LaFeO4 (I41/amd) by DFT (PBE) -> volume 15.3 Å³ per atom
Li5Te2Br (Imm2) by HSEsol -> calculated least direct gap 3.02 eV, density 3.24 g/cm³, energy above competing phases 80 meV/atom
BaAgPb (P63/mmc) by DFT (r2SCAN) -> volume 33.5 Å³ per atom
ilmenite-type MgSnO3 (R-3, #148) by hybrid DFT (HSE06) -> calculated band gap 4.56 eV [measured: MgSnO3 (phase not stated): optical gap 3.38 eV (film, direct allowed, spray-deposited from 1:1 Mg:Sn solution, annealed at 500 C, Tauc plot)]
LaNi4B (P6/mmm) by DFT (PBE) -> shear modulus 66.7 GPa, Young's modulus 173 GPa
Hf2OS (P63/mmc) by DFT (PBE) -> bulk modulus 169 GPa
Ba4O(IO6)(OH) (Amm2) by an optimally tuned hybrid (PBE-based) -> tuned share of exact exchange at short range 22.0 %, spread of the Wannier function that it's tuned on 2.32 Å²
ordered ThGe0.5Si0.5 (Cm, #8) by DFT (r2SCAN) -> energy of formation -0.74 eV per atom
double perovskite La2FeCrO6 (P21/c, #14) by r2SCAN+U -> energy of formation -3.01 eV per atom
ReOs3Si3As (R3, #146) by r2SCAN+rVV10 -> bulk modulus 213 GPa
Tl2Hg3S4 (Ibam, #72) by r2SCAN+rVV10 -> energy of formation -0.28 eV per atom
HfMoO4(TeO3) (P3, #143) by hybrid DFT (HSE06) -> calculated least direct gap 5.50 eV
SrCeF6 (Amm2, #38) by r2SCAN+rVV10 -> energy of formation -4.10 eV per atom
FrCs2AgAt4 (I-42m) by DFT (r2SCAN) -> net moment 0.00 μB per atom
ordered Ga0.25Al0.75N (P63mc, #186) by DFT (r2SCAN) -> net moment 0.00 μB per atom
B20 ReSi by DFT (PBE) -> net moment 0.00 μB per atom
Tl6Ni5O2(PO4)4 (P-1) by r2SCAN+U -> calculated least direct gap 1.85 eV
Co2Ga (P63/mmc) by DFT (PBE) -> energy of formation -0.04 eV per atom
K2Cu2Cd(CN)6 (C2/m, #12) by DFT (PBEsol) -> net moment 0.00 μB per atom
NaCoGeO4 (P2/c, #13) by DFT (r2SCAN) -> bulk modulus 98 GPa
RbDySe4 (P4/nbm) by DFT (r2SCAN) (remark: 4f moments left out) -> net moment 0.00 μB per atom
FeCoIrGa (F-43m, #216) by DFT (r2SCAN) -> net moment 1.25 μB per atom
Fe3ZnH (Pm-3m, #221) by DFT (r2SCAN) -> net moment 1.44 μB per atom
ZrTi2O6 (P42/mnm, #136) by DFT (PBE) -> density 4.57 g/cm³, energy above competing phases 60 meV/atom, cohesive energy 7.06 eV/atom [measured: ZrTi2O6 (srilankite, Pbcn): density 4.77 g/cm³]
Ni2ZrSn (Fm-3m, #225) by the RPA on formation and cohesion (on PBEsol's orbitals) (remark: from hcp Zr and white Sn) -> formation energy by the RPA -0.55 eV per atom
Na2C2O4(CO3) (P21/m, #11) by DFT (r2SCAN) -> energy of formation -1.58 eV per atom
MnVO4 (C2/m, #12) by r2SCAN+U+rVV10 -> density 3.96 g/cm³, energy above competing phases 25 meV/atom
KInTe2 (I-42d, #122) by hybrid DFT (HSE06) -> calculated band gap 2.04 eV
Li3Cu5GaGe3 (Imm2) by DFT (r2SCAN) -> density 6.65 g/cm³, energy above competing phases 103 meV/atom, cohesive energy 3.34 eV/atom, states at Fermi level 0.19 per eV per atom
LiMgIr2As (Cc, #9) by DFT (r2SCAN) -> bulk modulus 101 GPa
GdPd4Ag (F-43m) by DFT (r2SCAN) -> volume 17.6 Å³ per atom
Ni3In2Se2 (R-3m) by DFT (r2SCAN) -> bulk modulus 80 GPa